First-principles data

## Fe3CoNi8 in P2/m, monoclinic
r2SCAN results
remark: doubtful: it includes the strain energy of another functional's geometry
E_f: -0.12 eV per atom

## TeMo3O12 in Pm, monoclinic
rVV10 results
cell volume per atom: 12.8 Å³/atom

## isoferroplatinum (Pt3Fe)
PBE results
remark: not the ground state
density of states N(E) averaged over approximately EF ± 0.2 eV: 1.107 states/eV per atom
mean Fermi velocity ⟨vF⟩: 3.171 10⁵ m/s
spin polarisation near the Fermi level: -36.29 %
G_Hill: 80.77 GPa
Young's modulus (Voigt–Reuss–Hill average): 216.5 GPa
C11: 305.0 GPa

## SrCuNiAs2 in I-4m2, tetragonal, biaxial ε∥ = +2.25%, (110) plane
PET-OMat-S (machine-learned potential) results
cell volume per atom: 18.8 Å³/atom

## FePt2Ni9 in P4/mmm, tetragonal, +1% axial strain in the [001] direction
PBE results
density of states N(E) averaged over approximately EF ± 0.4 eV: 1.279 states/eV per atom
spin polarisation near the Fermi level: -55.04 %
largest single-site spin moment (m_max): 2.911 Bohr magnetons
strain energy Es: 0.408 meV atom⁻¹
uniaxial tensile stress (negative in compression): 1.454 GPa

## CdPtF6 in R-3
HSE06@PBE results
computed energy band gap: 4.36 eV

## HfTiSi4 in F222, orthorhombic
PET-OMat-S (machine-learned potential) results
cell volume per atom: 15.3 Å³/atom

## Cs2HfS3 in P2_1/m, monoclinic
PBEsol results
computed energy band gap: 1.47 eV

## In2Ga2AlP5 in R3m, rhombohedral, at 0.5 GPa
PBE results
cell volume per atom: 22.9 Å³/atom

## CsAgMgSe2 in P-4m2
r2SCAN results
cell volume per atom: 31.4 Å³/atom

## ZnAl2ZrN4 in Pm, at 3 GPa
MACE-MPA-0 (machine-learned potential) results
cell volume per atom: 12.1 Å³/atom

## ZrBeSi in P6_3/mmc, hexagonal
PBEsol results
cell volume per atom: 14.2 Å³/atom

## SnSiC2 in P-4m2, tetragonal
r2SCAN+rVV10 results
E_f: 0.27 eV per atom

## TaWS2Se2 in P-6m2, hexagonal
rev-vdW-DF2 results
cell volume per atom: 19.9 Å³/atom

## V2WCN2 in Amm2, orthorhombic
PBEsol results
unit-cell parameter a: 2.714 Å
lattice parameter b: 2.798 Å
unit-cell edge length c: 14.37 Å
D_calc: 9.908 g/cm³
average nearest-neighbor distance: 2.090 Å
minimum first-shell coordination distance d_min of V: 2.066 Å

## NiAgAl6 in P-6m2, hexagonal
PBE results
density of states N(E) averaged over approximately EF ± 0.2 eV: 0.507 states/eV per atom

## VW in Cmmm, orthorhombic
PET-OMat-S (machine-learned potential) results
E_f: -0.07 eV per atom

## CsLiSnN2 in P-4m2, tetragonal, biaxial ε∥ = -0.5%, (001) plane
PBEsol+D3(BJ) results
average electron effective mass: 0.22 m₀

## In6Sn in C2/m, monoclinic, biaxial ε∥ = -1.5%, (001) plane
SCAN results
remark: doubtful: the k-mesh, or the interpolation on it, may be too coarse
density of states N(E) averaged over approximately EF ± 0.2 eV: 0.423 states/eV per atom

## GeSb2S4 in R3m, rhombohedral, +1% axial strain in the [0001] direction
r2SCAN+rVV10 results
remark: doubtful: the gap is so narrow that the bands may be inverted
average electron effective mass: 0.26 m₀

## WS2, nanosheet, biaxial in-plane strain ε = -0.8%
PET-OMat-S (machine-learned potential) results
strain energy Es: 1.956 meV atom⁻¹
mean in-plane 2D stress (positive = tensile): -1.353 N/m

## Cd3SeTe2 in P3m1
PBE results
C33: 63.94 GPa
C44: 11.89 GPa
Voigt-Reuss-Hill Poisson ratio ν_VRH: 0.340
polycrystalline P-wave velocity: 3.206 km s⁻¹
isotropic aggregate VS: 1.581 km s⁻¹
elastic Debye temperature θD: 163.0 K

## Cu2GaAl2 in P3m1, trigonal
PBE results
cell volume per atom: 15.3 Å³/atom

## Ge3Si3N8 in Pm, monoclinic
PBE results
average electron effective mass: 0.41 m₀

## LuRbTe2 in I4/mcm
SevenNet-0 (machine-learned potential) results
bulk modulus K: 12 GPa

## Si4GeC2Sn in Pm, monoclinic, biaxial ε∥ = +4.5%, (100) plane
optB88-vdW results
computed energy band gap: 0.00 eV

## MnS in Cmc2_1, orthorhombic
PBEsol results
remark: doubtful
harmonic average of the effective mass of holes over crystal directions: 1.170 m₀

## NaAs in P2_12_12_1, orthorhombic
BLYP results
cell volume per atom: 26.3 Å³/atom

## AuIn2Sn2Sb in R3m, -1.2% biaxial strain in the (0001) plane
PBEsol results
computed energy band gap: 0.00 eV

## InGaO2 in P4mm, tetragonal
PBE+D3(BJ) results
D_calc: 5.891 g/cm³
average nearest-neighbor distance: 2.055 Å
unit-cell parameter a: 3.704 Å

## B2 NiTi in Pm-3m
PBE results
remark: without LO-TO splitting
ω_max(Γ): 204 1/cm

## AsGaAlP3 in P3m1, trigonal, lattice parameters set to InGaAlP3 values
PBEsol results
computed energy band gap: 0.00 eV